Calculated properties

MoZn3O5 (P1); DFT (r2SCAN); density: 5.66 g/cm^3; ΔE vs. competing phases: 72 meV per atom; cohesive energy Ec: 4.43 eV/atom
InBS3 (C2/c); r²SCAN+rVV10; density: 4.03 g/cm^3; ΔE vs. competing phases: 96 meV per atom; cohesive energy Ec: 4.17 eV/atom
Zr2Sc6S9 (P-31m); r²SCAN+rVV10; density: 3.95 g/cm^3; ΔE vs. competing phases: 55 meV per atom; cohesive energy Ec: 5.92 eV/atom; Fermi-level density of states: 0.41 per eV per atom
Sc4Bi2Se9 (C2/m); r²SCAN+rVV10; density: 5.48 g/cm^3; cohesive energy Ec: 4.51 eV/atom
Al2N (P6_3/mmc); DFT (r2SCAN); density: 3.49 g/cm^3; ΔE vs. competing phases: 310 meV per atom; cohesive energy Ec: 4.77 eV/atom; Fermi-level density of states: 0.19 per eV per atom
CrGaCuO4 (Imma); r²SCAN+U; density: 5.78 g/cm^3; ΔE vs. competing phases: 2 meV per atom
MoNiO3 (Cmcm); DFT (r2SCAN); density: 6.81 g/cm^3; ΔE vs. competing phases: 50 meV per atom; cohesive energy Ec: 5.45 eV/atom
MoCrO4 (Cmmm); r²SCAN+U; density: 5.54 g/cm^3